First-principles data

Q: What does HSE06 give for a 2D form of PbFI (uniaxial ΔL/L0 = +2% along the in-plane direction orthogonal to a shortest lattice vector)?
A: The electron affinity (EA) is 4.0 eV.

Q: What does PBEsol give for a 2D form of Ge2Bi2S5?
A: The electron affinity (EA) is 5.1 eV.

Task: estimate the mTASK result for a 2D form of Ge2Bi2Se5 (in-plane εxx = εyy = -0.5%).
Answer: electron affinity (EA) 4.0 eV